Calculated properties

Within r2SCAN, tetragonal Mg$_2$LaGe$_2$ [P4/mmm, no. 123] is found to have a ΔE$_f$ of -0.6 eV atom⁻¹.
tetragonal Cu$_2$USi$_2$ [I4/mmm, no. 139] was studied in r2SCAN, where its ΔE$_f$ equals -0.4 eV atom⁻¹.
Within r2SCAN, orthorhombic AuSr$_3$H$_5$ [Cmcm, no. 63] is found to have a ΔE$_f$ of -0.6 eV atom⁻¹.
Within r2SCAN, KLi5Nb6O12 [P31m] is found to have a ΔE$_f$ of -2.5 eV atom⁻¹.
Within r2SCAN+rVV10, SrUO4 [Pbcm] is found to have a ΔE$_f$ of -3.5 eV atom⁻¹. In experiments on SrUO4 (Pbcm), the formation enthalpy is -469.9 kcal/mol (β, 298 K, solution calorimetry).
cubic Ir$_2$PaNa [Fm$\bar{3}$m, no. 225] was studied in r2SCAN, where its ΔE$_f$ equals -0.3 eV atom⁻¹.
CaSn(BO3)2 [R-3] was studied in r2SCAN+rVV10, where its ΔE$_f$ equals -2.7 eV atom⁻¹.
monoclinic Os$_2$W [P2$_1$/m, no. 11] was studied in r2SCAN, where its ΔE$_f$ equals 0.0 eV atom⁻¹.